When Li on Zn's site in CdZnS2 in Pna21 (in the growth that favours it most) is calculated with r2SCAN with HSE06 band edges (remark: further charges may be stable), the formation energy at the VBM for charge state +2 is 1.42 eV, the formation energy at the VBM for charge state +1 is 1.39 eV, the formation energy at the VBM for charge state 0 is 1.12 eV and the formation energy at the VBM for charge state -1 is 1.52 eV. When Y4C7 in P21/c is calculated with r2SCAN meta-GGA, the computed lowest direct bandgap is 0.89 eV. We ran r2SCAN+U on the (01-12) surface of VSiF6 in R-3 (ending in F over 2 F) and found that its local magnetic moment of the topmost V atoms is 2.27 μB. When a neutral silicon vacancy defect (VSi) in MnP-type nickel monosilicide (Si-rich) is calculated with r2SCAN meta-GGA, the formation energy before relaxation is 1.98 eV and the change in total magnetization is 0.0 μB. When Mg vacancy in Mg2CdSeS2 in Cmc21 is calculated with r2SCAN+rVV10 with HSE06 band edges (remark: further charges may be stable), the 300 K emission peak width (FWHM) for capture of a CBM electron by the -1 charge state is 0.41 eV. When cubic Cd4Te3Se (210) in P-43m (half a layer of TeSe termination above Cd, from the bulk band edges) is calculated with r2SCAN+rVV10, the electron affinity (EA) is 4.96 eV. When the (001) surface of keatite (silica) in P43212 (half a layer of O termination above half a layer of O, O, 3 Si, O, 2 O, 2 O, O, 3 Si, O, 2 O, 2 O, O, 3 Si, O and 2 O) is calculated with r2SCAN meta-GGA, the vertical relaxation of surface oxygen (negative towards the centre of the slab) is -0.67 angstrom. When a cadmium vacancy defect (VCd) in rhombohedral Cd2HgO3 in R-3m (in equilibrium with the phases into which the crystal would decompose) is calculated with r2SCAN with HSE06 band edges (remark: further charges may be stable), the formation energy at the VBM for charge state +2 is 3.12 eV, the formation energy at the VBM for charge state +1 is 3.71 eV, the formation energy at the VBM for charge state 0 is 4.60 eV, the formation energy at the VBM for charge state -1 is 4.82 eV and the formation energy at the VBM for charge state -2 is 5.55 eV. When Sr on Li's site in LiSr2(CN2)Br3 in Fd-3m is calculated with r2SCAN with HSE06 band edges (remark: further charges may be stable), the trap level E_t − E_v (0/+) is 4.48 eV and the donor ionization energy (0/+) is 0.75 eV. When rhombohedral IrCaSrSi in R3m is calculated with r2SCAN+rVV10, the layer thickness between outermost atomic planes is 3.87 angstrom, the strain ε of the layer when freed from the bulk is 1.8 %, the centre-to-centre layer separation in the crystal is 8.00 angstrom and the shortest interatomic distance between layers is 4.52 angstrom. When an oxygen vacancy defect (VO) in cubic strontium germanate is calculated with HSE06 hybrid DFT (remark: further charges may be stable; The perfect crystal gains by a distortion that a defect or a carrier set off in another calculation, so it is probably unstable at 0 K, and these numbers are for the undistorted form), the trap level E_t − E_v (+/2+) is 1.98 eV, the trap depth E_c − E_t (+/2+) is 0.02 eV, the trap level E_t − E_v (0/+) is 2.01 eV and the donor ionization energy (0/+) is 0.00 eV. We ran r2SCAN with HSE06 band edges on a calcium-for-samarium substitution (CaSm) in monoclinic samarium iodate in P21/c (remark: 4f levels left out) and found that its acceptor ionization energy (-/0) is 1.13 eV and its trap depth E_c − E_t (-/0) is 3.87 eV. We ran r2SCAN with HSE06 band edges on Li on Sr's site in scheelite SrWO4 in I41/a and found that its 300 K emission peak width (FWHM) for capture of a CBM electron by the 0 charge state is 0.65 eV. When a defect pair of a sodium-for-zinc substitution and a nitrogen-for-oxygen substitution (NaZn–NO) in B4 zinc oxide is calculated with PBE0 (remark: at or just beyond a band edge in HSE06), the trap level E_t − E_v (2-/-) is 3.22 eV and the trap depth E_c − E_t (2-/-) is -0.01 eV. We ran PBE0 on a defect pair of a nitrogen-for-oxygen substitution and a calcium-for-hafnium substitution (NO–CaHf) in monoclinic hafnium oxide in P21/c (remark: the host may rearrange around Ca_Hf–N_O(+5); Ca_Hf–N_O(+5) may not be converged; the host may rearrange around Ca_Hf–N_O(+4); Ca_Hf–N_O(+4) may not be converged) and found that its trap level E_t − E_v (4+/5+) is 0.55 eV. When a magnesium-on-aluminum antisite defect (MgAl) in tetragonal Al2MgSiN4 in I-42m is calculated with r2SCAN with HSE06 band edges (remark: further charges may be stable), the ZPL energy for electron capture by the 0 charge state is 3.35 eV, the relaxation energy for electron capture in charge state 0 is 0.67 eV, the ⟨ħω⟩ (e⁻ capture, initial q = 0) is 81 meV, the lower limit on the Huang–Rhys factor for electron capture by a center of charge 0 is 8.2, the classical barrier for nonradiative electron capture in the 0 charge state is 2.69 eV and the peak photon energy emitted if electron capture by the 0 charge state is radiative is 2.68 eV. We ran r2SCAN with HSE06 band edges on N on O's site in SrBi6O4(PO4)4 in P-1 (site 2i at 0.32 0.91 0.9) (remark: further charges may be stable) and found that its ZPL energy for electron capture by the 0 charge state is 3.48 eV, its relaxation energy for electron capture in charge state 0 is 1.15 eV, its ⟨ħω⟩ (e⁻ capture, initial q = 0) is 44 meV, its lower limit on the Huang–Rhys factor for electron capture by a center of charge 0 is 26.3, its classical barrier for nonradiative electron capture in the 0 charge state is 1.19 eV and its peak photon energy emitted if electron capture by the 0 charge state is radiative is 2.34 eV. We ran r2SCAN meta-GGA on tetragonal Cd4MgO5 (110) in I-4 (half a layer of O termination above Cd and O, from the bulk band edges) and found that its electron affinity (EA) is 5.11 eV. We ran r2SCAN with HSE06 band edges on Mg on In's site in CuAu-ordered InGaP2 in P-4m2 (in the growth that favours it most) and found that its formation energy with the Fermi level at midgap is 0.34 eV. We ran HSE06 hybrid DFT on the (11-26) surface of rhombohedral Cr2S3 in R-3 (ending in 3 S over Cr, from the bulk band edges) and found that its electron affinity (EA) is 4.83 eV. We ran r2SCAN+rVV10 with HSE06 band edges on an antimony-for-selenium substitution (SbSe) in rhombohedral ScSiSe3 in R-3 (remark: further charges may be stable) and found that its unpaired electron number in the q = +3 state is 0.00, its unpaired electron number in the q = +1 state is 2, its unpaired electron number in the q = 0 state is 1 and its unpaired electron number in the q = -1 state is 0.00. We ran r2SCAN with HSE06 band edges on a fluorine vacancy defect (VF) in rhombohedral IrYF6 in R-3 (in the growth that favours it most) and found that its formation energy at the VBM for charge state +1 is 1.90 eV, its formation energy at the VBM for charge state 0 is 2.87 eV and its formation energy at the VBM for charge state -1 is 5.15 eV. When perovskite PdLaO3 (010) (half a layer of O termination above Pd and, on the other side, half a layer of O termination above LaO) is calculated with r2SCAN meta-GGA, the mean surface energy γ is 1.48 J/m2 and the isotropic part of the mean tensile surface stress is 1.4 N/m. We ran HSE06 hybrid DFT on the random-alloy phase of GaAs0.378Sb0.622 in F-43m and found that its computed E_g (with SOC) is 0.66 eV and its computed E_g bowing factor is 1.13 eV. When cubic Al3InP4 in P-43m is calculated with r2SCAN meta-GGA, the E_above_hull is 12 meV/atom, the cohesive energy (E_coh) is 3.98 eV atom⁻¹ and the crystal density is 3.05 g/cm^3. We ran r2SCAN with HSE06 band edges on a phosphorus-for-arsenic substitution (PAs) in tetragonal MgAs4 in P41212 (site 8b at 0.02 0.9 0.13, in the growth that favours it most) and found that its formation energy with the Fermi level at midgap is 0.12 eV. When monoclinic Sc4GeAs2Se (111) in P2/m (Sc4GeAs2Se termination above Sc4GeAs2Se) is calculated with r2SCAN meta-GGA, the E_vac − E_F is 4.16 eV. We ran HSE06 hybrid DFT on a scandium vacancy defect (VSc) in cubic Sc3YO6 in Ia-3 and found that its trap level E_t − E_v (+/2+) is 0.84 eV, its trap depth E_c − E_t (+/2+) is 4.59 eV, its trap level E_t − E_v (0/+) is 1.03 eV and its donor ionization energy (0/+) is 4.40 eV. When the (100) surface of Ca2AuZn in Amm2 (ending in CaZn over CaAu) is calculated with r2SCAN meta-GGA, the E_vac − E_F is 3.01 eV. When hexagonal Ni7B3 (10-11) in P63mc (B termination above 3 Ni and 2 Ni) is calculated with r2SCAN meta-GGA, the E_vac − E_F is 4.89 eV. When a neutral scandium vacancy defect (VSc) in MgCu2-type Ni2Sc (Sc-rich) is calculated with r2SCAN meta-GGA, the formation energy before relaxation is 2.98 eV and the change in total magnetization is 0.0 μB. We ran r2SCAN meta-GGA on a dilute fluorine-for-carbon substitution (FC) in hexagonal tungsten carbide (remark: with a chemical potential of -0.35 eV for the replaced atom) and found that its ΔH_sol (elemental solute reference) is 0.17 eV.